Calculated properties

Ni₂Hf₄O (Fd3̄m) was studied in r2SCAN, where its shear modulus equals 85 GPa and its Young's modulus equals 217 GPa. Os₂ReVTi₈B₁₂ (Pmmm) was studied in PBEsol, where its shear modulus equals 226 GPa and its Young's modulus equals 533 GPa. Within r2SCAN, Ir₂Mg₂B (Immm) is found to have a shear modulus of 53 GPa and a Young's modulus of 141 GPa. Within r2SCAN, Co20Al3B6 (Fm-3m) is found to have a shear modulus of 109 GPa and a Young's modulus of 280 GPa. Co₃Fe₄B₂ (P4/mmm) was studied in r2SCAN, where its shear modulus equals 101 GPa and its Young's modulus equals 261 GPa. NiCuAl3 (P-3m1) was studied in r2SCAN, where its shear modulus equals 95 GPa and its Young's modulus equals 230 GPa. Within PBEsol, C14 Be₂Cr is found to have a shear modulus of 171 GPa and a Young's modulus of 347 GPa. Within r2SCAN, Al₃RuNi₂Y₃ (P6̄2m) is found to have a shear modulus of 31 GPa and a Young's modulus of 84 GPa. InSbO4 (I41md) was studied in r2SCAN, where its shear modulus equals 75 GPa and its Young's modulus equals 198 GPa. Within PBEsol, Ti₃P (Cmcm) is found to have a shear modulus of 66 GPa and a Young's modulus of 172 GPa. Within LDA, Nb2CS MAX phase (P63/mmc) is found to have a shear modulus of 117 GPa and a Young's modulus of 300 GPa. GaW₂HfC₂ (P6₃/mmc) was studied in r2SCAN, where its shear modulus equals 124 GPa and its Young's modulus equals 319 GPa. Within r2SCAN, MgVO2 (R-3m) is found to have a shear modulus of 121 GPa and a Young's modulus of 296 GPa. LuScO3 (R3c) was studied in r2SCAN, where its shear modulus equals 82 GPa and its Young's modulus equals 212 GPa. CdSrPF (P4/nmm) was studied in r2SCAN+rVV10, where its shear modulus equals 33 GPa and its Young's modulus equals 84 GPa. Within r2SCAN, Be₃ZnLi₂B₂O₈ (P4̄) is found to have a shear modulus of 116 GPa and a Young's modulus of 291 GPa. Within r2SCAN, HfSi (hafnium monosilicide) (Cmcm) is found to have a shear modulus of 102 GPa and a Young's modulus of 253 GPa. Within r2SCAN, Zn8TeSe2S5 (C2) is found to have a shear modulus of 33 GPa and a Young's modulus of 85 GPa. Within r2SCAN, V2ReCo (P4/mmm) is found to have a shear modulus of 127 GPa and a Young's modulus of 325 GPa. SnTiBa₂O₆ (Fm3̄m) was studied in r2SCAN, where its shear modulus equals 108 GPa and its Young's modulus equals 267 GPa. PbYTaO6 (P21/c) was studied in r2SCAN, where its shear modulus equals 60 GPa and its Young's modulus equals 157 GPa. Ti2Cr3Ge (P63/mmc) was studied in r2SCAN, where its shear modulus equals 73 GPa and its Young's modulus equals 182 GPa. Within r2SCAN, BeW₂ (I4/mcm) is found to have a shear modulus of 171 GPa and a Young's modulus of 426 GPa. Within r2SCAN, ThLuCaB₃N₆ (P1̄) is found to have a shear modulus of 72 GPa and a Young's modulus of 188 GPa.